Computed values

crystal & theory & length of the reacting W–Cl bond in the first reactant [angstrom] & Mayer bond order of the reacting W-Cl bond in the first reactant & Hirshfeld atomic charge on tungsten in reactant 1 [e] & bond distance d(Al–H) (reactant 2, reacting bond) [angstrom] & second-reactant Mayer bond order for the Al–H bond that undergoes reaction & q_Hirshfeld(Al) in reactant 2 [e] \\
\hline
gas-phase ligand exchange between WH3Cl2 and AlH3 to form WH4Cl and AlH2Cl & ωB97X-D3(BJ) & 2.24 & 1.19 & 0.41 & 1.59 & 0.95 & 0.49 \\